GGA-PBEsol predicts that CsNa2BiBr6 (R3) has a min. optical phonon freq. at Γ (imag. as negative) of 29.54 1/cm, a relative permittivity εr (electronic contribution, averaged over directions) of 3.485, a direction-averaged n(0) of 1.867 and a linear birefringence (e-ray index minus o-ray index) of -0.012.
MACE-MPA-0 (machine-learned potential) predicts that hexagonal Ti4AuAsN2 (P-6m2, no. 187) has a min. optical phonon freq. at Γ (imag. as negative) of 63.91 1/cm.
GGA-PBEsol predicts that tetragonal InSbTe2 (P4/mmm, no. 123) has a min. optical phonon freq. at Γ (imag. as negative) of 37.56 1/cm.
r²SCAN gives tetragonal ordered Cs0.5Rb1.5S (P-4m2, no. 115) a min. optical phonon freq. at Γ (imag. as negative) of 44.62 1/cm.
HSE predicts that trigonal Ga3InN3As (P3m1, no. 156) has a min. optical phonon freq. at Γ (imag. as negative) of 36.40 1/cm.
GFN1-xTB (tight binding) gives monoclinic ordered Sn0.125Si0.875 (Cm, no. 8) ((001) biaxial strain, ε = -0.8%) a min. optical phonon freq. at Γ (imag. as negative) of 54.42 1/cm.
PET-OMAD-S (machine-learned potential) predicts that monoclinic Mg6IrRh2Cu3 (C2/m, no. 12) (pressurized to 12 GPa) has a min. optical phonon freq. at Γ (imag. as negative) of 58.95 1/cm.
r²SCAN gives hexagonal Mn5Rh (P-62m, no. 189) (remark: doubtful) a min. optical phonon freq. at Γ (imag. as negative) of 121.8 1/cm.
GGA-PBEsol predicts that zinc blende AlN (uniaxial strain ε = -2% along [110]) has a min. optical phonon freq. at Γ (imag. as negative) of 652.1 1/cm, a relative permittivity εr (electronic contribution, averaged over directions) of 4.638 and a direction-averaged n(0) of 2.154. As measured, unstrained AlN (wurtzite, P63mc) has a refractive index of 2.15 (300 K, infrared). As measured, unstrained AlN (zinc blende, F-43m) has an electronic permittivity of 4.2.
r²SCAN predicts that tetragonal IrCuZnGa (I-4m2, no. 119) has a min. optical phonon freq. at Γ (imag. as negative) of 88.04 1/cm.
GGA-PBEsol predicts that hexagonal VCoGe (P6_3/mmc, no. 194) (-2.4% equibiaxial strain in (0001), other strain components zero) has a min. optical phonon freq. at Γ (imag. as negative) of 68.69 1/cm.
r²SCAN predicts that tetragonal MnCo2Al3 (P4/mmm, no. 123) (remark: doubtful) has a min. optical phonon freq. at Γ (imag. as negative) of 165.9 1/cm.
r²SCAN gives Sn2Ge2S3Se (Cm) (remark: doubtful: it relaxed to a cell whose proportions differ from the given one's by over 8%) a min. optical phonon freq. at Γ (imag. as negative) of 57.24 1/cm.
HSE gives trigonal BaRaPd2O6 (P3m1, no. 156) a min. optical phonon freq. at Γ (imag. as negative) of 68.58 1/cm.
rVV10 predicts that ZrS2 (R-3m) (-0.5% biaxial strain in the (0001) plane) has a min. optical phonon freq. at Γ (imag. as negative) of 19.87 1/cm.
DFT-LDA gives Pb2CdSnSe4 (R-3m) a min. optical phonon freq. at Γ (imag. as negative) of 44.13 1/cm.
r²SCAN predicts that Ta3W (Fm-3m) (on the lattice of V3W) has a min. optical phonon freq. at Γ (imag. as negative) of 214.0 1/cm, a λep of 0.484 and an electron mean free path at 300 K of 10.46 nm.
r²SCAN gives rhombohedral KNa2Au3SbP (R3m, no. 160) (+1.6% equibiaxial strain in (0001), other strain components zero) a min. optical phonon freq. at Γ (imag. as negative) of 31.21 1/cm.
GGA-PBEsol predicts that Ti4IrCu (P4/mmm) has a min. optical phonon freq. at Γ (imag. as negative) of 97.69 1/cm.
GGA-PBEsol gives NaCrTiS4 (Cm) (at 2.5 GPa) a min. optical phonon freq. at Γ (imag. as negative) of 71.98 1/cm.
DFT-LDA predicts that tetragonal NaAgC2 (P4/mmm, no. 123) has a min. optical phonon freq. at Γ (imag. as negative) of 100.2 1/cm.
SevenNet-l3i5 (machine-learned potential) predicts that In7N2P5 (R3m) has a min. optical phonon freq. at Γ (imag. as negative) of 31.38 1/cm.
r²SCAN gives tetragonal Ta2Au3 (P4/nmm, no. 129) a min. optical phonon freq. at Γ (imag. as negative) of 49.15 1/cm.
r²SCAN predicts that Mg3V2O8 (Cmce) (+1% biaxial strain in the (001) plane) has a min. optical phonon freq. at Γ (imag. as negative) of 144.8 1/cm, a relative permittivity εr (electronic contribution, averaged over directions) of 3.544 and a direction-averaged n(0) of 1.883.